DFT results

| compound | symmetry | functional | remark | result |
|---|---|---|---|---|
| PtVO4 | #65 | r²SCAN+U | - | maximum magnetic moment on an individual atom 0.84 μB; magnetisation μ0M 0.00 T; min(E_non-FM) − EFM -17 meV per magnetic atom |
| Sc2S | P-3m1 | r²SCAN | - | maximum magnetic moment on an individual atom 0.28 μB; magnetisation μ0M 0.00 T; absolute value of the spin polarization at EF 0.00 %; min(E_non-FM) − EFM -15 meV per magnetic atom |
| Ruddlesden-Popper Sr3Cr2O7 | #139 | r²SCAN+U | the magnetic order is undecided | maximum magnetic moment on an individual atom 1.65 μB; magnetisation μ0M 0.00 T |
| Li2MnGeO4 | #31 | r²SCAN+U | - | maximum magnetic moment on an individual atom 4.07 μB; magnetisation μ0M 0.00 T; min(E_non-FM) − EFM -4 meV per magnetic atom |
| Ag3MgF6 | P21/c | r²SCAN | the magnetic order is undecided | maximum magnetic moment on an individual atom 0.53 μB; magnetisation μ0M 0.09 T; min(E_non-FM) − EFM 0.0 meV per magnetic atom |
| Sc2FeSi2 | #12 | r²SCAN | - | maximum magnetic moment on an individual atom 1.90 μB; magnetisation μ0M 0.00 T; absolute value of the spin polarization at EF 0.00 %; min(E_non-FM) − EFM -69 meV per magnetic atom |
| VMo2O6 | #136 | r²SCAN | - | maximum magnetic moment on an individual atom 1.14 μB; magnetisation μ0M 0.00 T; absolute value of the spin polarization at EF 0.00 %; min(E_non-FM) − EFM -21 meV per magnetic atom |
| NdMn4Al8 | #139 | r²SCAN | 4f moments left out | maximum magnetic moment on an individual atom 2.87 μB; magnetisation μ0M 0.00 T; absolute value of the spin polarization at EF 0.00 %; min(E_non-FM) − EFM -8 meV per magnetic atom |
| Nd4Hg3 | #148 | r²SCAN | 4f moments left out | maximum magnetic moment on an individual atom 0.49 μB; magnetisation μ0M 0.11 T; absolute value of the spin polarization at EF 29 % |
| TaMnPd6 | #123 | r²SCAN | the magnetic order is undecided | maximum magnetic moment on an individual atom 4.28 μB; magnetisation μ0M 0.45 T; absolute value of the spin polarization at EF 18 %; min(E_non-FM) − EFM 3 meV per magnetic atom |
| Ba5CdZn2 | #140 | r²SCAN+rVV10 | the magnetic order is undecided | maximum magnetic moment on an individual atom 0.28 μB; magnetisation μ0M 0.02 T; absolute value of the spin polarization at EF 19 % |
| La2GdO3 | #164 | r²SCAN | - | maximum magnetic moment on an individual atom 6.88 μB; magnetisation μ0M 0.00 T; absolute value of the spin polarization at EF 0.00 %; min(E_non-FM) − EFM -13 meV per magnetic atom |